| crystal | case | method | remark | result |
|---|---|---|---|---|
| zinc-blende-type GaN alloyed with Zn and Sn at cation fractions of 8.33% and 8.33%, respectively | stress-free, one quasi-random Ga40Zn4Sn4N48 cell | r²SCAN+rVV10 | the same calculation in HSE06 missed its lab check | calculated band gap (counting any defect levels) 1.19 eV |
| oxygen-vacancy–nitrogen complex near the interface of an amorphous SiO2 film on amorphous InGaZnO4 | 5.6 Å into the amorphous SiO2 from interface 1 | HSE06 hybrid DFT | one site in one model | net spin moment (charge state 0) 1 μB; length of the N atom's shortest bond, to Si (charge state 0) 1.691 Å; intrinsic atomic orbital (IAO) charge of the N atom (charge state 0) -0.79 e; largest Hirshfeld spin of one atom, on N (charge state 0) 0.76 μB |
| surface reaction H2O_ads → OH_ads + H_ads on Mo(110) with 1.8 × 10¹⁴ cm⁻² of preadsorbed CH2CHCHCH2 | 1.12 nm² cell | optB88-vdW//rev-vdW-DF2 | not checked against measurements; the layer has a lower arrangement that the search missed | reaction energy (each species adsorbed separately) -1.52 eV |
| bare Cu2O(111) | band of the Cu-O stretch of O bonded to three Cu and Hf (mixed with the antisymmetric Hf-O stretch of O bonded to three Cu and Hf; the lower in wavenumber of 2 such; one mode per cell) at the reacting site after the step HfCl4 → HfCl3* + Cl*, 1.2 nm² cell | rev-vdW-DF2 | another termination may be more stable; the product may have lower forms | mean length of the stretching bonds 1.909 Å |
| theta-Al2O3 | pair made of silicon incorporated on the aluminum sublattice and hafnium incorporated on the aluminum sublattice, charge +1, spin 1/2, on the Al site with 4 O at a mean 1.77 Å and the Al site with 6 O at a mean 1.93 Å, about Cs symmetry, nucleus: Al with 4 O at 1.76 to 1.79 Å, 2.99 Å from the atom with the most spin, mean of 2 alike | HSE06 hybrid DFT | this charge is never the stable one | quadrupole coupling eQVzz/h of ²⁷Al -4.81 MHz; field-gradient asymmetry η 0.79; net spin on the atom (in its Voronoi cell) 0.088 electrons; net s spin on the atom (in its PAW sphere) 0.002 electrons; net p spin on the atom (in its PAW sphere) 0.009 electrons; net d spin on the atom (in its PAW sphere) 0.010 electrons |
| RuCp2 adsorbed on Pt(111), with a quarter layer of O in fcc hollows (2×2) | coverage 0.94 per nm², intact | r²SCAN+rVV10 | not checked against measurements; the program warned about an electronic state; partly dissociated, with a bond stretched by over 18%; a bond of the surface opens | adsorption energy (negative if bound) -1.67 eV |
| lone Rh adatom on an octahedrally coordinated (1T) PtSe2 monolayer | - | HSE06//r²SCAN+rVV10 | the same calculation in r2SCAN+rVV10 missed its lab check on barriers | hopping diffusion barrier in the easiest direction 0.397 eV |
| a single Au adatom on Re(0001) | - | r²SCAN+rVV10 | this method missed its lab check on barriers | hopping diffusion barrier in the easiest direction 0.232 eV |